Simulation summary

Formula, Space group, Case, Theory, Mean NN distance [Å], Shortest Nb–neighbor distance in the first coordination shell [Å], Maximum first-shell bond length around niobium [Å]
NbVN2, "Imm2, no. 44", "+2.4% strain along the [001] axis, no transverse cell relaxation", PBEsol, 2.127, 2.144, 2.166